## IrAl(110) slab with one Br atom substituted at the Al site 4.4 Å below its Al/Ir-terminated surface
RPBE on rescaled rev-vdW-DF2 geometries results
remark: the same calculation in rev-vdW-DF2 missed its lab check on pure metals
substitution energy (Br taken from gaseous HBr minus ½ H2, Al returned to solid Al): 7.56 eV

## ionizing electron–SiF2(OH) collision in the gas phase that yields the SiF2 cation, a neutral OH fragment and 2 free electrons
r²SCAN-D4//ωB97X-D3(BJ) results
remark: not checked against measurements
thermochemical threshold energy at 0 K: 14.08 eV

## gas-phase dissociation Zn(allyl)Cl⁻ → Zn(allyl) + Cl⁻
ωB97M-V//ωB97X-D3(BJ) results
remark: not checked against measurements
dissociation energy at 0 K: 1.46 eV

## pre-reactive complex in the gas-phase reaction of WCl5 with C6H5OH to give W(OC6H5)Cl4 and HCl, doublet; second reactant: a molecular model of a phenolic hydroxyl; surface modeled: an oxidised carbon mask, or a resist
r²SCAN-D4//ωB97X-D3(BJ) results
remark: not checked against measurements; strong spin-orbit coupling is left out
enthalpy at 298 K relative to the separated reactants: -52.2 kJ/mol